HfFe4Al (F-43m) was studied in r2SCAN meta-GGA, where its total magnetic moment per atom equals 1.24 μ_B/atom.
Cr<sub>8</sub>Mn (I4/mmm, #139) was studied in r2SCAN meta-GGA, where its total magnetic moment per atom equals 0.00 μ_B/atom.
Ba6CuAg2 (P21/c) was studied in r2SCAN meta-GGA, where its total magnetic moment per atom equals 0.07 μ_B/atom.
Within r2SCAN meta-GGA, CrPt<sub>9</sub>Y<sub>2</sub> (P4/mmm, #123) is found to have a total magnetic moment per atom of 0.00 μ_B/atom.
Within r2SCAN+rVV10, Ta2TeSe3 (P-6m2) is found to have a total magnetic moment per atom of 0.26 μ_B/atom.
RbVBr3 (P63/mmc) was studied in r2SCAN+U+rVV10, where its total magnetic moment per atom equals 0.00 μ_B/atom.
As<sub>4</sub>CrPt<sub>3</sub>Sr<sub>2</sub> (P-4m2, #115) was studied in r2SCAN meta-GGA, where its total magnetic moment per atom equals 0.00 μ_B/atom.
Y4Fe4Al (C2/m) was studied in r2SCAN meta-GGA, where its total magnetic moment per atom equals 0.00 μ_B/atom.
Tl2HgNpBr6 (R3) was studied in r2SCAN+rVV10, where its total magnetic moment per atom equals 0.30 μ_B/atom.
Within r2SCAN+rVV10, Ba<sub>2</sub>NpS<sub>6</sub>Tl<sub>3</sub> (C2/m, #12) is found to have a total magnetic moment per atom of 0.00 μ_B/atom.
Within r2SCAN meta-GGA, Cr<sub>2</sub>Hf (Cmcm, #63) is found to have a total magnetic moment per atom of 0.02 μ_B/atom.
Within r2SCAN+rVV10, InLaNSr<sub>2</sub> (P4/mmm, #123) is found to have a total magnetic moment per atom of 0.00 μ_B/atom.
Within r2SCAN meta-GGA, Fe<sub>2</sub>NNb<sub>4</sub> (Fd-3m, #227) is found to have a total magnetic moment per atom of 0.69 μ_B/atom.
FeMn<sub>4</sub>Nb (F-43m, #216) was studied in r2SCAN meta-GGA, where its total magnetic moment per atom equals 0.00 μ_B/atom.
Within r2SCAN meta-GGA, Sc4Ga3Si (Pmm2) is found to have a total magnetic moment per atom of 0.07 μ_B/atom.
Within r2SCAN meta-GGA, IrNaO<sub>4</sub>Rb<sub>3</sub> (C2/c, #15) is found to have a total magnetic moment per atom of 0.00 μ_B/atom.